TaV₅W₆, film, in (001) orientation,, about 13 Å thick ({110} on the underlying cubic axes), with Ti for the outermost V
functional: hybrid DFT (HSE06)
calculated bandgap energy: 0.00 eV

IrIn₆Se₂S (P1, triclinic)
functional: DFT-PBEsol
E_f: -0.26 eV per atom

pyrite-type PdN2 (Pa-3), Hf substituting for Pd, 1 in 8
functional: hybrid DFT (HSE06)
calculated E_LUMO − E_HOMO: 0.000 eV

Ba₆PtAu₂Zn (R3, rhombohedral), neutral Ba vacancy (site 1 of 2), 30-atom cell
functional: vdW-DF2
DOS within ~0.4 eV of EF: 0.790 states/eV per atom

MgPbSSe (P6̄m2, hexagonal), (112̄0) slab, 9.9 Å film
functional: DFT-PBEsol
electron affinity χ: 4.11 eV

HfZr₄MoN₆ (P3m1, trigonal), Zr-site W (site 1 of 4), 1 in 16
functional: PET-OMat-S (machine-learned potential)
energy of substitution: 2.97 eV

CoNiAl₁₂ (P1̄, triclinic)
functional: MS2
DOS within ~0.4 eV of EF: 0.386 states/eV per atom

RhNi₃ (I4/mmm, tetragonal), (100) slab, 3.5 Å film
functional: PBEsol+SOC
net magnetic moment μ: 0.82 μ_B/atom